Relaxed structures from a DFT study of TiCl4 adsorbed on Si-terminated C54-TiSi2(111) precovered with 8.8 CH3 per nm²

They can include metastable forms and reference structures, such as a clean host or a free molecule. Learned potentials proposed many of the starting structures, and made any amorphous part.

A slab (C12Cl4H36Si48Ti25, net moment 0.3 μB), relaxed in rev-vdW-DF2 with the first 30 atoms held:
125
Lattice="11.8869 0 0 -3.2621 11.4608 0 0 0 27.5" pbc="T T F"
Si 0.07 2.651 6
Si 6.014 2.651 6
Si 2.945 6.471 6
Si 8.889 6.471 6
Si -0.123 10.292 6
Si 5.82 10.292 6
Si 3.042 1.896 6.934
Si 8.986 1.896 6.934
Si -0.026 5.716 6.934
Si 5.917 5.716 6.934
Si 2.849 9.536 6.934
Si 8.792 9.536 6.934
Ti 5.072 0.384 7.256
Ti 11.016 0.384 7.256
Ti 2.004 4.204 7.256
Ti 7.947 4.204 7.256
Ti -1.065 8.024 7.256
Ti 4.879 8.024 7.256
Ti -0.968 3.448 8.19
Ti 4.975 3.448 8.19
Ti 1.907 7.269 8.19
Ti 7.85 7.269 8.19
Ti -1.162 11.089 8.19
Ti 4.782 11.089 8.19
Si 1.062 1.936 8.512
Si 7.005 1.936 8.512
Si 3.937 5.757 8.512
Si 9.88 5.757 8.512
Si 0.868 9.577 8.512
Si 6.812 9.577 8.512
Si 0.893 5.023 9.445
Si 6.838 5.026 9.446
Si 3.984 1.221 9.453
Si 9.932 1.218 9.458
Si -2.119 8.827 9.486
Si 3.819 8.825 9.482
Si 2.915 3.456 9.71
Si 8.858 3.453 9.71
Si 2.701 11.088 9.688
Si 8.652 11.081 9.69
Si -0.135 7.274 9.774
Si 5.81 7.279 9.777
Si 2.772 6.406 10.43
Si 8.716 6.417 10.43
Si -0.053 2.728 10.536
Si 5.894 2.73 10.531
Si -0.179 10.373 10.697
Si 5.765 10.377 10.696
Ti 1.947 1.223 11.067
Ti 7.89 1.224 11.077
Ti -1.033 5.025 11.129
Ti 4.918 5.028 11.137
Ti 1.787 8.701 11.178
Ti 7.732 8.716 11.189
Ti 4.929 0.41 11.92
Ti 10.881 0.406 11.906
Ti 1.861 4.208 11.879
Ti 7.812 4.217 11.875
Si 3.655 10.378 11.941
Ti -1.033 8.132 11.982
Ti 4.901 8.126 11.981
Si -2.285 10.387 11.969
Si 3.876 2.742 12.342
Si 9.82 2.733 12.348
Si 2.981 6.531 12.674
Si 8.935 6.54 12.675
Si 0.559 6.259 12.949
Si 6.519 6.278 12.947
Si 0.334 2.444 13.032
Si 6.264 2.475 13.026
H 3.429 0.462 13.629
Si 0.885 9.406 13.679
Si 6.78 9.505 13.655
H -1.671 8.355 13.934
H 8.941 0.384 13.963
H 10.734 0.594 14.005
C 3.273 3.479 14.047
H 2.338 4.094 14.038
H 8.292 4.091 14.038
H 4.29 8.298 13.951
H 5.176 0.243 14.142
C 9.229 3.48 14.056
C 0.892 11.265 14.16
C 6.628 11.352 14.21
C -0.93 9.111 14.306
C 4.993 9.091 14.318
H 4.409 10.014 14.424
H -1.455 10.072 14.394
H 4.045 4.127 14.481
H 9.999 4.136 14.481
H 3.057 2.649 14.735
H 9.012 2.653 14.75
C 0.353 6.007 14.857
C 6.329 6.04 14.858
C 0.404 2.255 14.959
C 6.325 2.305 14.953
H -0.28 5.117 14.989
H 5.564 5.264 15.013
H 2.419 7.83 15.043
H 8.337 7.948 15.014
C 7.869 8.934 15.121
H 0.999 1.362 15.213
H 6.957 1.444 15.229
C 1.922 8.8 15.168
H 0.594 11.326 15.218
H 7.264 5.688 15.323
H 5.201 8.727 15.338
H -0.765 8.753 15.337
H 8.657 9.678 15.292
H 6.691 11.271 15.308
H -0.597 2.123 15.393
H 5.325 2.131 15.373
H 0.871 3.122 15.444
H 6.743 3.201 15.432
H 1.312 5.809 15.36
H -0.138 6.837 15.379
H 6.003 6.931 15.405
H 2.683 9.553 15.408
H 1.26 8.736 16.046
H 7.244 8.919 16.028
Cl -1.293 11.033 17.426
Cl 3.334 2.885 17.683
Cl 5.495 0.025 17.898
Ti 3.504 0.816 18.443
Cl 3.212 0.761 20.616

A slab (C12Cl4H36Si48Ti25, net moment 0.3 μB), relaxed in rev-vdW-DF2 with the first 30 atoms held:
125
Lattice="11.8869 0 0 -3.2621 11.4608 0 0 0 27.5" pbc="T T F"
Si 0.07 2.651 6
Si 6.014 2.651 6
Si 2.945 6.471 6
Si 8.889 6.471 6
Si -0.123 10.292 6
Si 5.82 10.292 6
Si 3.042 1.896 6.934
Si 8.986 1.896 6.934
Si -0.026 5.716 6.934
Si 5.917 5.716 6.934
Si 2.849 9.536 6.934
Si 8.792 9.536 6.934
Ti 5.072 0.384 7.256
Ti 11.016 0.384 7.256
Ti 2.004 4.204 7.256
Ti 7.947 4.204 7.256
Ti -1.065 8.024 7.256
Ti 4.879 8.024 7.256
Ti -0.968 3.448 8.19
Ti 4.975 3.448 8.19
Ti 1.907 7.269 8.19
Ti 7.85 7.269 8.19
Ti -1.162 11.089 8.19
Ti 4.782 11.089 8.19
Si 1.062 1.936 8.512
Si 7.005 1.936 8.512
Si 3.937 5.757 8.512
Si 9.88 5.757 8.512
Si 0.868 9.577 8.512
Si 6.812 9.577 8.512
Si 0.896 5.021 9.446
Si 6.84 5.02 9.447
Si 3.997 1.212 9.457
Si 9.94 1.211 9.457
Si -2.122 8.829 9.487
Si 3.821 8.829 9.487
Si 2.913 3.45 9.706
Si 8.858 3.451 9.709
Si 2.716 11.076 9.696
Si 8.661 11.074 9.699
Si -0.137 7.279 9.774
Si 5.807 7.277 9.772
Si 2.769 6.42 10.425
Si 8.714 6.42 10.43
Si -0.05 2.732 10.546
Si 5.892 2.729 10.547
Si -0.195 10.37 10.694
Si 5.745 10.371 10.688
Ti 1.955 1.217 11.062
Ti 7.896 1.217 11.062
Ti -1.037 5.031 11.119
Ti 4.902 5.027 11.115
Ti 1.785 8.717 11.187
Ti 7.728 8.721 11.18
Ti 4.934 0.399 11.9
Ti 10.872 0.387 11.908
Ti 1.87 4.191 11.885
Ti 7.811 4.194 11.888
Ti -1.044 8.134 11.988
Ti 4.902 8.142 11.979
Si -2.283 10.384 12.015
Si 3.653 10.383 12.008
Si 3.912 2.738 12.34
Si 9.855 2.734 12.321
Si 2.974 6.535 12.669
Si 8.898 6.545 12.677
Si 0.566 6.259 12.927
Si 6.491 6.254 12.934
Si 0.377 2.387 13.038
Si 6.319 2.392 13.046
Si 0.833 9.519 13.646
Si 6.781 9.536 13.639
H 2.822 0.3 13.939
H 8.771 0.319 13.942
H 4.573 0.69 13.95
H 10.52 0.712 13.948
H -1.664 8.265 13.921
H 4.291 8.271 13.913
C 9.306 3.499 14.033
H 8.372 4.114 14.045
C 3.358 3.483 14.064
H 2.426 4.098 14.07
C 0.553 11.362 14.177
C 6.504 11.379 14.172
H 10.093 4.156 14.429
C -0.868 8.911 14.376
C 5.066 8.951 14.355
H 4.146 4.132 14.467
H 9.113 2.678 14.739
H -1.398 9.803 14.728
H 4.519 9.847 14.666
H 3.159 2.652 14.757
C 0.37 5.989 14.827
C 6.247 6.01 14.834
C 0.45 2.104 14.952
C 6.399 2.131 14.965
H 2.509 8.115 15.033
H 8.433 8.112 15.038
H 0.684 4.966 15.081
H 6.594 5.009 15.126
H -0.686 6.089 15.121
H 5.174 6.081 15.079
C 1.966 9.063 15.117
C 7.906 9.07 15.111
H 0.901 1.118 15.158
H 6.865 1.156 15.184
H 8.647 9.868 15.247
H -0.58 8.32 15.257
H 5.348 8.397 15.263
H 2.695 9.872 15.261
H 0.644 11.298 15.275
H 6.599 11.313 15.27
H -0.553 2.113 15.401
H 5.394 2.131 15.411
H 0.965 6.672 15.447
H 1.049 2.866 15.468
H 6.99 2.906 15.471
H 6.792 6.732 15.453
H 1.343 9.027 16.025
H 7.285 9.054 16.022
Cl 9.121 5.731 17.088
Cl 9.305 2.166 17.611
Cl 0.308 4.242 18.191
Ti 10 4.137 18.35
Cl 9.373 4.416 20.433

A slab (C12Cl4H36Si48Ti25), relaxed in rev-vdW-DF2 with the first 30 atoms held:
125
Lattice="11.8869 0 0 -3.2621 11.4608 0 0 0 27.5" pbc="T T F"
Si 0.07 2.651 6
Si 6.014 2.651 6
Si 2.945 6.471 6
Si 8.889 6.471 6
Si -0.123 10.292 6
Si 5.82 10.292 6
Si 3.042 1.896 6.934
Si 8.986 1.896 6.934
Si -0.026 5.716 6.934
Si 5.917 5.716 6.934
Si 2.849 9.536 6.934
Si 8.792 9.536 6.934
Ti 5.072 0.384 7.256
Ti 11.016 0.384 7.256
Ti 2.004 4.204 7.256
Ti 7.947 4.204 7.256
Ti -1.065 8.024 7.256
Ti 4.879 8.024 7.256
Ti -0.968 3.448 8.19
Ti 4.975 3.448 8.19
Ti 1.907 7.269 8.19
Ti 7.85 7.269 8.19
Ti -1.162 11.089 8.19
Ti 4.782 11.089 8.19
Si 1.062 1.936 8.512
Si 7.005 1.936 8.512
Si 3.937 5.757 8.512
Si 9.88 5.757 8.512
Si 0.868 9.577 8.512
Si 6.812 9.577 8.512
Si 3.985 1.204 9.433
Si 9.943 1.193 9.457
Si 6.856 5.048 9.469
Si 0.936 5.054 9.461
Si -2.139 8.838 9.486
Si 3.817 8.838 9.489
Si 2.925 3.445 9.67
Si 8.845 3.434 9.702
Si 2.718 11.072 9.704
Si 8.663 11.087 9.697
Si -0.128 7.282 9.764
Si 5.831 7.28 9.793
Si -0.02 2.734 10.482
Si 5.868 2.718 10.533
Si 8.806 6.449 10.527
Si 2.882 6.472 10.525
Si -0.188 10.353 10.683
Si 5.745 10.354 10.695
Ti 1.966 1.198 11.029
Ti 7.883 1.203 11.045
Ti -1.032 5.019 11.126
Ti 4.901 5.009 11.153
Ti 1.799 8.71 11.209
Ti 7.739 8.706 11.232
Ti 1.904 4.252 11.827
Ti 4.908 0.406 11.885
Ti 10.872 0.388 11.918
Ti 7.815 4.216 11.883
Ti -1.081 8.128 11.96
Ti 4.863 8.124 11.99
Si -2.294 10.383 12.008
Si 3.638 10.39 12.039
Si 3.933 2.775 12.127
Si 9.783 2.72 12.247
Si 0.31 2.511 12.803
Si 0.592 6.266 12.827
Si 6.481 6.217 12.911
Si 6.193 2.478 13.039
Si 3.096 6.376 12.984
Si 8.957 6.486 12.976
Si 0.835 9.665 13.594
Si 6.794 9.661 13.64
H 8.601 0.381 13.731
H 2.616 0.324 13.825
H 4.292 0.917 13.819
H 10.338 0.856 13.923
H 4.358 8.332 13.931
H -1.646 8.419 13.86
C 3.652 0.034 14.046
C 9.162 3.276 13.994
H 8.293 3.974 14.015
C 9.591 0.037 14.058
C -0.78 8.929 14.353
C 5.184 8.915 14.415
H 9.98 3.774 14.526
H 8.844 2.396 14.565
H -0.707 5.212 14.635
H 5.335 5.02 14.738
C 0.284 5.676 14.651
C 6.229 5.654 14.751
H 1.002 4.89 14.914
C 3.213 6.201 14.913
C 9.095 6.423 14.928
H 4.655 9.744 14.902
H -1.265 9.757 14.886
C 6.226 2.189 14.953
H 7.06 5.026 15.084
H -0.42 8.213 15.102
H 2.563 8.481 15.104
C 1.981 9.4 15.094
C 7.962 9.541 15.145
H 2.675 10.254 15.134
H 8.569 10.46 15.147
H 0.493 11.448 15.143
H 6.562 1.161 15.165
H 3.3 5.134 15.161
H 5.552 8.243 15.203
H 8.638 8.694 15.201
H 6.316 11.43 15.159
H 5.206 2.303 15.35
H 9.143 5.396 15.302
H 4.069 6.728 15.337
H -1.912 6.949 15.302
H 2.308 6.577 15.392
H 8.206 6.885 15.363
H 6.88 2.887 15.491
H 0.295 6.432 15.45
H 6.096 6.433 15.515
Cl 2.509 2.71 15.893
H 1.363 9.434 16.007
H 7.348 9.552 16.062
Cl 11.065 1.92 16.824
Ti 1.289 1.739 17.46
Cl -1.376 11.072 17.547
Cl 1.605 2.732 19.391

A slab (C12Cl4H36Si48Ti25, net moment 0.3 μB), relaxed in rev-vdW-DF2 with the first 30 atoms held:
125
Lattice="11.8869 0 0 -3.2621 11.4608 0 0 0 27.5" pbc="T T F"
Si 0.07 2.651 6
Si 6.014 2.651 6
Si 2.945 6.471 6
Si 8.889 6.471 6
Si -0.123 10.292 6
Si 5.82 10.292 6
Si 3.042 1.896 6.934
Si 8.986 1.896 6.934
Si -0.026 5.716 6.934
Si 5.917 5.716 6.934
Si 2.849 9.536 6.934
Si 8.792 9.536 6.934
Ti 5.072 0.384 7.256
Ti 11.016 0.384 7.256
Ti 2.004 4.204 7.256
Ti 7.947 4.204 7.256
Ti -1.065 8.024 7.256
Ti 4.879 8.024 7.256
Ti -0.968 3.448 8.19
Ti 4.975 3.448 8.19
Ti 1.907 7.269 8.19
Ti 7.85 7.269 8.19
Ti -1.162 11.089 8.19
Ti 4.782 11.089 8.19
Si 1.062 1.936 8.512
Si 7.005 1.936 8.512
Si 3.937 5.757 8.512
Si 9.88 5.757 8.512
Si 0.868 9.577 8.512
Si 6.812 9.577 8.512
Si 0.894 5.022 9.445
Si 6.837 5.023 9.445
Si 3.986 1.221 9.452
Si 9.928 1.221 9.453
Si -2.123 8.826 9.486
Si 3.82 8.826 9.486
Si 2.915 3.455 9.71
Si 8.857 3.455 9.707
Si 2.705 11.088 9.689
Si 8.647 11.088 9.684
Si -0.135 7.277 9.775
Si 5.808 7.277 9.777
Si 2.772 6.409 10.432
Si 8.715 6.411 10.43
Si -0.055 2.726 10.533
Si 5.89 2.727 10.534
Si -0.17 10.375 10.7
Si 5.772 10.373 10.701
Ti 1.947 1.222 11.066
Ti 7.891 1.224 11.072
Ti -1.032 5.025 11.129
Ti 4.915 5.027 11.133
Ti 1.787 8.701 11.193
Ti 7.731 8.701 11.194
Ti 4.937 0.417 11.911
Ti 10.88 0.419 11.901
Ti 1.864 4.209 11.879
Ti 7.812 4.208 11.877
Si -2.286 10.381 11.94
Si 3.662 10.38 11.946
Ti -1.036 8.129 11.982
Ti 4.907 8.121 11.987
Si 3.879 2.739 12.345
Si 9.827 2.74 12.358
Si 2.987 6.529 12.678
Si 8.944 6.525 12.675
Si 0.562 6.262 12.94
Si 6.52 6.263 12.939
Si 0.334 2.447 13.027
Si 6.271 2.464 13.034
H 9.334 0.433 13.645
H 3.416 0.452 13.645
Si 0.873 9.405 13.696
Si 6.809 9.396 13.698
H -1.683 8.364 13.949
C 3.275 3.485 14.045
H 2.337 4.096 14.037
H 4.261 8.336 13.955
H 5.168 0.241 14.131
H 11.089 0.239 14.12
C 9.23 3.471 14.072
H 8.295 4.083 14.058
C 0.884 11.263 14.175
C 6.809 11.254 14.173
C -0.943 9.116 14.328
C 5 9.086 14.34
H 4.469 10.044 14.43
H -1.468 10.078 14.405
H 4.041 4.141 14.475
H 10.001 4.122 14.503
H 3.064 2.657 14.738
H 9.015 2.638 14.758
C 0.336 6.013 14.842
C 6.326 6.005 14.843
C 0.41 2.252 14.949
C 6.338 2.275 14.962
H -0.259 5.096 14.967
H 5.658 5.141 14.975
H 2.412 7.827 15.062
H 8.353 7.829 15.069
H 1.055 1.394 15.206
H 6.964 1.403 15.218
C 1.917 8.798 15.182
C 7.867 8.806 15.182
H 0.61 11.346 15.239
H 6.546 11.333 15.24
H 7.283 5.764 15.332
H -0.585 2.068 15.378
H 5.338 2.109 15.387
H 0.827 3.142 15.437
H 6.771 3.159 15.449
H 1.29 5.861 15.367
H -0.205 6.82 15.352
H 5.873 6.843 15.384
H 5.166 8.71 15.364
H -0.779 8.754 15.357
H 2.684 9.55 15.409
H 8.64 9.556 15.387
H 1.26 8.734 16.065
H 7.219 8.762 16.072
Cl 3.539 5.585 17.173
Cl 3.285 2.006 17.592
Cl 0.458 4.141 18.278
Ti 2.651 3.972 18.402
Cl 3.318 4.169 20.482

A slab (C12Cl4H36Si48Ti25), relaxed in rev-vdW-DF2 with the first 30 atoms held:
125
Lattice="11.8869 0 0 -3.2621 11.4608 0 0 0 27.5" pbc="T T F"
Si 0.07 2.651 6
Si 6.014 2.651 6
Si 2.945 6.471 6
Si 8.889 6.471 6
Si -0.123 10.292 6
Si 5.82 10.292 6
Si 3.042 1.896 6.934
Si 8.986 1.896 6.934
Si -0.026 5.716 6.934
Si 5.917 5.716 6.934
Si 2.849 9.536 6.934
Si 8.792 9.536 6.934
Ti 5.072 0.384 7.256
Ti 11.016 0.384 7.256
Ti 2.004 4.204 7.256
Ti 7.947 4.204 7.256
Ti -1.065 8.024 7.256
Ti 4.879 8.024 7.256
Ti -0.968 3.448 8.19
Ti 4.975 3.448 8.19
Ti 1.907 7.269 8.19
Ti 7.85 7.269 8.19
Ti -1.162 11.089 8.19
Ti 4.782 11.089 8.19
Si 1.062 1.936 8.512
Si 7.005 1.936 8.512
Si 3.937 5.757 8.512
Si 9.88 5.757 8.512
Si 0.868 9.577 8.512
Si 6.812 9.577 8.512
Si 3.984 1.191 9.443
Si 0.939 5.057 9.443
Si -2.119 8.843 9.434
Si 9.922 1.224 9.45
Si 6.842 5.058 9.462
Si 3.84 8.818 9.456
Si 2.892 3.457 9.665
Si 8.842 3.474 9.711
Si -0.148 7.279 9.697
Si 2.69 11.046 9.678
Si 8.652 11.077 9.695
Si 5.875 7.284 9.825
Si -0.011 2.746 10.502
Si 5.956 2.726 10.529
Si 8.746 6.434 10.58
Si 2.881 6.478 10.554
Si 5.756 10.306 10.621
Si -0.225 10.314 10.87
Ti 1.95 1.197 11.02
Ti -1.025 5.031 11.09
Ti 1.812 8.717 11.106
Ti 7.829 8.796 11.129
Ti 7.988 1.189 11.184
Ti 4.904 5.011 11.195
Ti -1.241 7.961 11.843
Ti 4.974 0.448 11.862
Ti 10.82 0.398 11.869
Ti 7.816 4.276 11.899
Si 3.633 10.353 11.945
Si 3.989 2.724 12.006
Ti 1.916 4.19 11.96
Ti 4.8 8.054 11.974
Si 9.805 2.81 12.264
Si -2.247 10.364 12.308
Si 0.753 6.517 12.395
Si 0.246 2.441 12.897
Si 6.2 2.495 13.063
Si 3.135 6.279 13.061
Si 8.693 6.6 13.066
Si 6.291 6.012 13.237
C 9.183 0.506 13.278
H 6.224 10.893 13.325
H 8.075 0.515 13.372
H 3.473 0.649 13.367
Si 6.813 8.468 13.524
Si 1.87 9.918 13.492
H 4.022 8.494 13.801
H -0.796 8.111 13.903
C 9.209 3.51 13.96
H 8.316 4.189 13.965
C 0.01 7.33 14.003
C 0.759 11.399 14.028
H 9.57 1.003 14.176
C 5 8.822 14.232
C -2.277 10.916 14.167
H 1.538 0.395 14.297
Cl 2.68 3.193 14.444
H 10.03 4.094 14.388
H 0.822 7.862 14.505
H 4.895 9.881 14.501
H -0.054 10.804 14.457
H 8.569 11.118 14.46
H 8.946 2.706 14.654
H -0.382 6.563 14.675
H 4.477 0.505 14.847
H -1.885 10.18 14.887
C 6.325 2.191 14.966
C 3.029 6.288 14.989
C 9.142 6.538 14.969
H 6.646 1.15 15.134
H 5.187 4.735 15.105
C 6.012 5.456 15.058
H 9.817 5.709 15.199
H 5.062 8.248 15.165
H 2.002 6.501 15.302
H 9.629 7.457 15.305
C 7.445 8.977 15.264
C 2.291 9.593 15.34
H 5.333 2.327 15.423
H 6.904 4.944 15.442
H 3.273 5.294 15.369
H 8.524 9.024 15.376
H 7.031 2.85 15.484
H 3.705 6.998 15.471
H 7.023 9.965 15.505
H 8.234 6.4 15.565
H 2.794 8.657 15.577
Ti 0.736 2.574 15.685
H 2.907 10.428 15.709
H 5.785 6.279 15.751
H 1.34 9.62 15.895
H 7.049 8.263 16.002
Cl 10.748 1.44 16.228
Cl 0.212 4.59 16.447
Cl 2.126 1.473 17.059
